Calculated properties

Q: What does LDA give for IrMgSc2 (No. 123) (at the lattice parameters of MgSc2Ni)?
A: The electronic DOS in a window of about ±0.2 eV centered on the Fermi energy is 0.734 states/eV per atom.

Task: estimate the HSE06 result for ZrSi (zirconium monosilicide) (No. 225) (remark: doubtful: it includes the strain energy of another functional's geometry).
Answer: formation energy -0.78 eV/atom
In experiments on ZrSi (phase not stated), the formation enthalpy is -0.802 eV/atom (298 K).

Q: What does HISS give for PtSBr2 (P21/m) (-1% biaxial strain in the (100) plane)?
A: The calculated band gap is 2.53 eV.

Task: estimate the PBEsol result for LaGaSeS (Pm).
Answer: formation energy -1.45 eV/atom

Q: What does PBEsol give for Pd2Si3 (P63/mmc) (remark: without LO-TO splitting)?
A: The highest Γ-point phonon frequency is 331 1/cm.

Task: estimate the LDA result for AlGa3S4F4 (P3m1).
Answer: formation energy -1.71 eV/atom

Task: estimate the CHGNet 0.3.0+D3(BJ) (machine-learned potential) result for HgMg2O5Zn2 (No. 160) (6 GPa).
Answer: volume per atom 12.5 Å³/atom

Task: estimate the PBEsol result for CoCu2NPd (No. 123) (-4.5% (001) biaxial strain, out-of-plane dimension fixed) (remark: without LO-TO splitting).
Answer: highest Γ-point phonon frequency 714 1/cm

Q: What does PBEsol give for Al2B2GaP5 (No. 44) (remark: without LO-TO splitting)?
A: The highest Γ-point phonon frequency is 678 1/cm.

Task: estimate the HSE06 result for AlF6Rb2 (No. 164).
Answer: volume per atom 16.2 Å³/atom

Q: What does PBEsol give for Rh5InAl4 (P4/mmm)?
A: The intrinsic resistivity at 300 K is 6.4 μΩ·cm.

Task: estimate the r2SCAN result for Se2SnTe2Zn2 (No. 3) (2 GPa) (remark: without LO-TO splitting).
Answer: highest Γ-point phonon frequency 223 1/cm